Calculated properties

1. trigonal Ir2Ni intermetallic (P-3m1), -2% [11-20] uniaxial strain: DFT (PBEsol) density of states within about 0.2 eV of the Fermi level 1.292 states/eV per atom, mean Fermi velocity 3.906 10⁵ m/s, largest spin moment on one atom 0.062 μB, energy relative to the unstrained cell 8.976 meV/atom, uniaxial stress, positive in tension -11.37 GPa
2. Ca3AlO (Pm-3m): MACE-MPA-0 (machine-learned potential) lowest optical phonon at the zone centre (negative if imaginary) 124.7 cm⁻¹
3. monoclinic CsSbN (C2/m): DFT-LDA volume 32.2 Å³ per atom
4. orthorhombic calcium disulfide (Immm): r²SCAN+D3(BJ) hole mass (harmonic mean over directions) 0.507 m_e
5. rhombohedral PbGeS2 (R-3m): HSE06 hybrid DFT volume 23.0 Å³ per atom
6. tetragonal Mo4Cr intermetallic (I4/m): r2SCAN meta-GGA density 9.747 g/cm³, mean distance to the nearest neighbour 2.660 Å, lattice constant a 6.923 Å, lattice constant c 3.098 Å, mean distance from the Mo site to its 14 nearest neighbours 2.862 Å
7. monoclinic chromium diarsenide (C2/m): PET-OMat-S (machine-learned potential) volume 15.4 Å³ per atom
8. C11b molybdenum digermanide, -1.2% [100] uniaxial strain: r2SCAN meta-GGA (remark: without LO-TO splitting) highest zone-center phonon frequency 265 cm⁻¹